Q: What does HSE06 give for HfO₂/Si(001) interface with a nearby oxygen vacancy (4.2 Å into the amorphous HfO2 from interface 2, the lower (001) face of Si against HfO2, at a site bonded to 3 Hf, Fermi level at the VBM of Si, against O2 molecules) (remark: one site in one model; not checked against measurements)?
A: The formation energy (charge +1) is 5.68 eV and the formation energy (charge 0) is 6.62 eV.

Q: What does r2SCAN give for monoclinic β-Ga₂O₃ (C2/m) with 8.33% of the Ga atoms replaced by W (3.2×10²¹ cm⁻³) (periodic array of neutral dopants, site beside 6 O, at the undoped r2SCAN lattice, site symmetry m) (remark: the same calculation in HSE06 missed its lab check; dopant states pin the Fermi level, so the carrier count is an estimate)?
A: The change from spin-orbit coupling in the optical effective mass (undoped host with as many electrons in rigid bands) is 0.0 %.

Q: What does B3LYP-D4/C-PCM give for the intermediate in the aqueous cleavage of the Si-O bond of Si(OSiH3)2(SiH3)-OSiH3 (a cluster model of silicon's native oxide) by HF (3 further explicit waters, etchant at 1 mol/L, associative path; at this point: adduct)?
A: The Si-O distance (bond to the leaving group) is 1.832 Å, the Si-F distance (new bond) is 1.754 Å and the angle between the new bond and the bond to the leaving group is 180 degrees.

Task: estimate the PBEsol result for rock salt Al0.75Sc0.25N with B on 2.08% of the cation sites (stress-free, one quasi-random Al35Sc12BN48 cell) (remark: not checked against measurements).
Answer: lattice constant a 4.174 Å

Task: estimate the ωB97X-D3(BJ) result for the gas-phase reaction HfCpCl3 + Si(OH)(OSiH3)3 → Hf(OSi(OSiH3)3)Cl3 + CpH (second reactant: a molecular model of a lone silanol; surface modeled: silica).
Answer: Hf-O distance (new bond in the first product) 1.91 Å, Hf-O Mayer bond order (new bond in the first product) 1.09, Hirshfeld charge on the Hf in the first product 0.70 e, H-C distance (new bond in the second product) 1.11 Å and H-C Mayer bond order (new bond in the second product) 0.92

Q: What does rev-vdW-DF2 give for *CH₃C(N)N → *CH₃CN + *N on the Al/Co-terminated CoAl(110) facet?
A: The C-N distance in the transition state (breaking bond) is 2.03 Å, the magnitude of the transition state's imaginary frequency (rigid slab) is 390 cm-1, the net Bader charge on the adsorbate in the transition state is -2.32 e and the zero-point correction to the forward barrier is -0.09 eV.

Task: estimate the PBEsol on HSE06 geometries result for a C interstitial defect (Cᵢ) in baddeleyite (ZrO₂) (charge +3, spin 1/2, about C1 symmetry, nucleus: Zr with 7 O at 2.03 to 2.25 Å and 1 C at 2.65 Å, 2.65 Å from the atom with the most spin) (remark: this charge is never the stable one; the isotropic part is numerically unsure by about 3 MHz; the isotropic part lacks core polarization).
Answer: isotropic ⁹¹Zr hyperfine coupling a -11.3 MHz

Q: What does transition-state theory on rev-vdW-DF2//r2SCAN+rVV10 give for Mo(C6H6)2 adsorbed on pristine C54-TiSi₂(001) (1.57 nm² periodic slab, gas held at 10 Pa) (remark: not checked against measurements; a lower, reacted state exists; a structure isn't fully relaxed; the slab has a lower form)?
A: The log10 of the equilibrium fractional coverage by the intact molecule, ignoring reactions (250 °C) is -4.5.

Task: estimate the RPBE + Boltzmann transport result for hexagonal NbS (P6̄m2) (remark: the same calculation in r2SCAN missed its lab check).
Answer: phonon-limited resistivity at 673 K (along a) 60.5 μΩ cm, phonon-limited resistivity at 673 K (along c) 34.2 μΩ cm and phonon-limited resistivity at 673 K (averaged over directions) 48.1 μΩ cm

Task: estimate the r2SCAN+rVV10 result for a substrate-free HfO₂ film 6 cation layers thick, cut parallel to the (100) plane of the monoclinic P21/c crystal (HF adsorbed on both faces, 1 per 27 Å² on each) (remark: not checked against measurements).
Answer: change from the bulk in the spacing between cation layers 1 and 2 (counted from the surface, mean of both faces) 0.3 %, change from the bulk in the spacing between cation layers 2 and 3 (counted from the surface, mean of both faces) 0.1 % and change from the bulk in the spacing between cation layers 3 and 4 (counted from the surface, mean of both faces) -0.1 %

Q: What does r2SCAN give for In diffusion along the Σ5 (310)[001] symmetric tilt grain boundary in fcc Cu (remark: this method missed its lab check)?
A: The activation energy including any defect formation (along [001]) is 1.60 eV, the activation energy including any defect formation (along [1-30]) is 1.71 eV, the activation energy in the easiest direction minus the bulk's is -0.09 eV and the activation energy in the easiest direction minus the bulk's, plus the segregation energy is -1.15 eV.

Task: estimate the r2SCAN+rVV10 with PBEsol's Born charges and ε∞ result for a SrTiO₃/CaHfO₃ superlattice (perovskite structure, (111) orientation) (2 and 2 cation planes in turn, stress-free, space group R3, pseudocubic axes a ≤ b ≤ c, single domain at 0 K and fixed strain) (remark: this method missed its lab check; the cell is polar, so this may be a frozen ferroelectric's response; omits the quantum motion that keeps real SrTiO3 non-polar).
Answer: permittivity between fields of ±1 MV/cm (normal to the layers) 37.5, polarization induced by 1 MV/cm (normal to the layers, in the stiffer sense) 3.08 μC/cm², energy density stored at 1 MV/cm (normal to the layers, in the stiffer sense) 1.51 J/cm³, polarization induced by 1 MV/cm (normal to the layers, in the softer sense) 3.39 μC/cm² and energy density stored at 1 MV/cm (normal to the layers, in the softer sense) 1.69 J/cm³

Q: What does r2SCAN give for Al self-diffusion along the Σ11 (332)[1-10] symmetric tilt grain boundary in fcc Al (remark: this method missed its lab check)?
A: The formation energy of the Al vacancy is 0.52 eV and the formation energy of the Al self-interstitial is 0.60 eV.

Q: What does r2SCAN give for the (110) surface of Si (Fd-3m) (19.2 Å slab, with a stepped cut in a cell of 7.69 × 10.88 Å, on one of the slab's two faces, for the Si atom 1.28 Å below the outermost atom)?
A: The Bader charge is 0.03 e and the shortest Si-Si distance is 2.442 Å.

Task: estimate the r2SCAN+rVV10 with HSE06 band edges result for K substituting for Ge (K_Ge) in rhombohedral GeTe (atoms exchanged with reservoirs of the pure elements) (remark: not checked against measurements).
Answer: formation energy with Fermi level in mid gap -1.75 eV and most stable charge with Fermi level in mid gap -1 e

Q: What does ωB97M-V//r2SCAN+rVV10 give for the reaction C6H15OSi* + H* → C6H16OSi at a full inhibitor layer of butyl(dimethylamino)dimethylsilane (bound by SiMe2(nBu)(NMe2) + H* → SiC6H15* + C2H7N; 2.7 per nm²) on a-Al₂O₃ (7.2 OH/nm²) (lateral cell area: 1.11 nm²) (remark: r2SCAN+rVV10 missed its lab check on layers' densities and losses; one patch of a glass that a learned potential made; the slab has a lower form)?
A: The activation barrier is 0.53 eV, the reaction energy (to the adsorbed products) is 0.29 eV, the reaction energy (to the separated products) is 1.66 eV and the desorption energy of the gaseous product is 1.38 eV.

Task: estimate the ωB97M-V//ωB97X-D3(BJ) result for the gas-phase dissociative ionization e⁻ + SiMe2Br → SiMeBr + CH3⁺ + 2 e⁻ (remark: not checked against measurements).
Answer: thermochemical threshold energy at 0 K 12.02 eV

Q: What does HISS give for an interstitial O2 molecule in amorphous In-Ga oxide (In:Ga = 3:1) (at a site beside a void where it rests at charge 0 as a triplet O2 molecule, with O bonded to In at 2.64 Å, and O bonded to In at 2.51 Å, In at 2.51 Å) (remark: a learned potential made the glass; not checked against measurements, and a related check on crystals missed; one site in one model; includes a lasting rearrangement of the glass)?
A: The transition level below conduction band (0/-2) is 1.27 eV, the transition level below conduction band (0/-1) is 1.94 eV and the transition level below conduction band (-1/-2) is 0.59 eV.

Task: estimate the ωB97X-D3(BJ) result for the gas-phase reaction Ru(C2H5)Cp(CO) + Si(NH2)4 → RuH(NHSi(NH2)3)(C2H5)Cp(CO) (second reactant: a molecular model of an amino group; surface modeled: silicon nitride) (remark: a species has a lower, rearranged form).
Answer: Hirshfeld charge on the Ru in the product 0.43 e

Q: What does RPBE + defect scattering theory give for a Cl interstitial defect (Clᵢ) in cubic Au (Fm3̄m)?
A: The residual resistivity in the dilute limit is 7.15 μΩ cm per at.%.

Task: estimate the RPBE//rev-vdW-DF2 result for the reaction Ni(iPr-amd)* → Ni* + iPr-amd* on Si-terminated NiSi2(111) (iPr-amd: N,N'-diisopropylacetamidinate) (remark: the surface itself rearranges; the barrier may be too low, as DFT didn't follow the whole path).
Answer: activation barrier from the adsorbed reactant 1.41 eV

Q: What does rev-vdW-DF2//r2SCAN+rVV10 give for the reaction Ni* + 2 Cl* + 2 CH3OH(g) → Ni vacancy + Ni(OCH3)2(g) + 2 HCl(g) at a top Ni atom (originally bonded to 5 Cl) on NiCl₂ (101̄4) (lateral cell area of 1.44 nm²) (remark: r2SCAN+rVV10 missed its lab check on which materials etch)?
A: The overall reaction energy per atom removed is 3.84 eV.

Q: What does HSE06 give for N_O in amorphous In-Ga-Zn-O (In:Ga:Zn = 3:1:1) (O site initially coordinated by four In (2.10, 2.18, 2.23, 2.40 Å), Fermi level at the CBM, chemical potentials from ½N₂ and ½O₂) (remark: a learned potential made the glass; not checked against measurements, and a related check on crystals missed; a single hole may be bound too weakly; one site in one model)?
A: The formation energy (charge 0) is 4.85 eV.

Task: estimate the RPBE ΔSCF on r2SCAN+rVV10 geometries result for a Co atom (in C6H5CoO; bonded to 6 C, and to 3 W of the surface) of reacted CoCp(CO)2 (split into C6H5CoO (on W) and CO (on W)) on pristine W(110) (0.88 nm⁻² coverage) (remark: not checked against measurements; other products may be lower; less sure for a transition metal in a compound).
Answer: core-level Co 2p3/2 binding-energy shift (relative to Co bonded to 7 C in gaseous CoCp(CO)2, after adding the adsorbate-free surface's work function) -2.75 eV

Q: What does HSE06 on r2SCAN geometries give for an O atom (bonded to 2 In and 1 Ga; to 3 In and 1 Ga without the defect; 3.40 Å from the defect) at an O vacancy (charge 0; the missing O was bonded to 3 In and 1 Zn; nearest metals In at 1.8 Å, Zn at 1.8 Å, In at 2.2 Å, In at 2.9 Å and Zn at 3.7 Å) in amorphous In-Ga-Zn oxide (In:Ga:Zn = 1:1:2) (remark: such values missed their lab check; a learned potential made the glass)?
A: The quadrupole coupling C_Q of ¹⁷O is 2.33 MHz.

Task: estimate the transition-state theory on rev-vdW-DF2//r2SCAN+rVV10 result for the reaction ethanedithiol → C2H5S2* + H* (by S-H scission, on the surface's metal atoms; ethanedithiol = 1,2-ethanedithiol) on clean TiN (100) facet (1.16 nm² periodic slab, gas held at 10 Pa) (remark: this method missed its lab check on sticking probabilities; a structure isn't fully relaxed; assumes that the H is carried off; its electronic state is in doubt; with estimated vibrations).
Answer: log10 of the net rate per site in s⁻¹, ignoring competing reactions (150 °C) 4.3, log10 of the net rate per site in s⁻¹, ignoring competing reactions (250 °C) 3.8, log10 of the net rate per site in s⁻¹, ignoring competing reactions (350 °C) 3.2 and log10 of the net rate per site in s⁻¹, ignoring competing reactions (450 °C) 2.7

Task: estimate the PBEsol + Boltzmann transport with a constant mean free path result for tetragonal NiCaGeH (P4/nmm) (cell and coordinates from the r²SCAN meta-GGA) (remark: the same calculation in r2SCAN missed its lab check; so anisotropic that a polycrystal's value can lie far from the mean).
Answer: ordinary weak-field Hall coefficient at 295 K (negative if electron-like) (field along a) 4.52 ×10⁻¹⁰ m³/C, ordinary weak-field Hall coefficient at 295 K (negative if electron-like) (field along c) -0.788 ×10⁻¹⁰ m³/C and ordinary weak-field Hall coefficient at 295 K (negative if electron-like) (averaged over directions) 2.75 ×10⁻¹⁰ m³/C

Q: What does r2SCAN give for a Zn atom (bonded to 4 O; to 5 O without the defect; 3.80 Å from the defect) at an O vacancy (charge +2; the missing O was bonded to 2 Ga and 2 Zn; nearest metals Zn at 1.6 Å, Zn at 2.1 Å, Ga at 2.4 Å, Ga at 2.9 Å and Zn at 3.1 Å) in a-Ga-Zn-O (cation ratio Ga:Zn = 1:2) (remark: such values missed their lab check; a learned potential made the glass; includes a lasting rearrangement of the glass)?
A: The quadrupole coupling C_Q of ⁶⁷Zn is -23.2 MHz and the field-gradient asymmetry η is 0.29.

Task: estimate the RPBE on rev-vdW-DF2 geometries result for one Pd atom on a free-standing 1H-TaS₂ sheet with an isolated Ta vacancy (remark: the same calculation in r2SCAN+rVV10 missed its lab check).
Answer: binding energy (at its deepest site, against the free atom, positive if bound) 5.59 eV, energy relative to the free atom (at the transition state for passing through) -3.33 eV, energy relative to an adatom on the pristine sheet (at its deepest site) -3.29 eV and energy relative to an adatom on the pristine sheet (at the transition state for passing through) -1.03 eV

Task: estimate the LDA on r2SCAN+rVV10 geometries result for the 180° domain wall on the (314̄0) plane in wurtzite CdSe (IDB* inversion domain boundary, kinks every 3½ unit cells, wall step by motion of these kinks, biaxial strain of +3% normal to the c axis) (remark: not checked against measurements).
Answer: wall energy 93.5 mJ/m² and barrier for the whole wall to move one step 38.7 mJ/m²

Q: What does RPBE on rescaled rev-vdW-DF2 geometries give for Ni_Si in ScSi(010) (Sc-terminated, site depth 0.4 Å) (axes c < a < b) (remark: the same calculation in rev-vdW-DF2 missed its lab check on pure metals; reference state: run without spin, though it may be magnetic)?
A: The segregation energy (from the like site 5.4 Å deep, negative if this site is favored) is -0.16 eV.

Task: estimate the ωB97M-V without VV10//ωB97X-D3(BJ) result for gaseous SiMe2(SiMe3) (name: dimethyl(trimethylsilyl)silicon) (remark: not checked against measurements).
Answer: mean static electronic polarizability 18.8 Å³